First-principles data

r2SCAN gives amorphous Si53.5Al40.5Ti6 oxide (remark: a learned potential made the glass) an energy of formation per atom of -2.982 eV per atom.